Simulation summary

compound & symmetry & method & result \\
\hline
Mn2Co2Pd2GaAl & P-4m2 & r2SCAN meta-GGA & Mn 3d PDOS per atom integrated over occupied states 5.6; EF-referenced center of mass of the occupied Mn 3d partial DOS -2.57 eV; Co 3d PDOS per atom integrated over occupied states 7.9; EF-referenced center of mass of the occupied Co 3d partial DOS -1.87 eV; Pd 4d PDOS per atom integrated over occupied states 9.3; EF-referenced center of mass of the occupied Pd 4d partial DOS -4.01 eV \\
Cs₂HgIn₂Br₆ & P1̄ & r²SCAN+rVV10 & Cs 5p PDOS per atom integrated over occupied states 6.0; occupied Cs 5p band center relative to the valence band maximum -7.28 eV; Hg 5d PDOS per atom integrated over occupied states 10; occupied Hg 5d band center relative to the valence band maximum -4.23 eV; In 5s PDOS per atom integrated over occupied states 1.1; occupied In 5s band center relative to the valence band maximum -4.83 eV \\